First-principles data

InGaZnO$_4$ (amorphous, low density, 5.53 g/cm³), Zn atom (bonded to 4 O; 3.58 Å from the defect) at interstitial H (charge -1; as a hydroxyl; nearest metals Zn at 2.5 Å, Zn at 2.5 Å, In at 2.6 Å, Ga at 2.7 Å and Ga at 2.9 Å)
functional: LAK on r²SCAN geometries
remark: such values missed their lab check; a learned potential made the glass; metals trap two of the electrons, and in HSE06 such forms are almost never as stable as charge +1; the sign means little, as η is near 1
quadrupole coupling C_Q of ⁶⁷Zn: 18.3 MHz